beta-gallium oxide (C2/m, No. 12), lithium-lithium pair (Li_i–Li_Ga); DFT-HSE06; total magnetisation (charge state +1) 2 Bohr magnetons; total magnetisation (charge state 0) 1 Bohr magnetons; total magnetisation (charge state -1) 0 Bohr magnetons
In3 Rb2 (I4/mmm, No. 139), (110) slab, top layer a half-occupied layer of Rb, then In, from the bulk band edges; DFT-HSE06; ionization potential (IP) 2.67 eV